Simulation summary

The band of the Si-O stretch of OH bonded to Si (one mode per cell) at the reacting site after the step O-SiMe3* + GaMe3 → O-GaMe2* + SiMe4 (earlier: SiMe3(NMe2) binds at O-H and loses NMe2 as HNMe2) on α-cristobalite SiO2(101) with a single-silanol density of 4.9 nm⁻² (A_cell = 1.6 nm²) was studied in r²SCAN+rVV10 (remark: such values missed their lab check in r2SCAN+rVV10; the product may have lower forms), where its harmonic wavenumber equals 921 cm-1 and its harmonic wavenumber with D in place of H equals 926 cm-1.